{"compound": "Cs4Pa3Ge4O17", "space_group": "C2/m", "method": "HSE", "calculated energy gap [eV]": 0.2}
{"compound": "Rb2Co2NpS4", "space_group": "C2/m", "method": "HSE", "calculated energy gap [eV]": 0.0}
{"compound": "EuThAs2", "space_group": "R-3m", "method": "r2SCAN+rVV10", "calculated energy gap [eV]": 0.0}
{"compound": "Ac3PN5", "space_group": "I4/mcm", "method": "HSE", "calculated energy gap [eV]": 0.0}
{"compound": "CrZrTiO6", "space_group": "P4_2nm", "method": "HSE", "calculated energy gap [eV]": 1.7}
{"compound": "LaCrSnO6", "space_group": "P-31c", "method": "r2SCAN+U", "calculated energy gap [eV]": 0.6}
{"compound": "KBiMnCl6", "space_group": "P-31c", "method": "r2SCAN+U+rVV10", "calculated energy gap [eV]": 4.0}
{"compound": "Ba2CaIrO6", "space_group": "Fm-3m", "method": "HSE", "calculated energy gap [eV]": 1.7}
{"compound": "RbBiMn2Cl8", "space_group": "P-1", "method": "HSE", "calculated energy gap [eV]": 4.1}
{"compound": "BaNiAuGa2", "space_group": "P4/nmm", "method": "r²SCAN", "calculated energy gap [eV]": 0.0}
{"compound": "LaGa2Ge2", "space_group": "I4/mmm", "method": "r²SCAN", "calculated energy gap [eV]": 0.0}
{"compound": "Na3PaU2Se6", "space_group": "C2/m", "method": "HSE", "calculated energy gap [eV]": 0.0}
{"compound": "Ca4Ag3Bi8", "space_group": "P-4m2", "method": "r2SCAN+rVV10", "calculated energy gap [eV]": 0.0}
{"compound": "KDySiSe4", "space_group": "P2_1", "method": "HSE", "remark": "4f levels left out", "calculated energy gap [eV]": 3.1}
{"compound": "NiSnPoO", "space_group": "P4/nmm", "method": "HSE", "calculated energy gap [eV]": 0.0}
{"compound": "Pu2MnH6", "space_group": "Fm-3m", "method": "r²SCAN", "calculated energy gap [eV]": 0.0}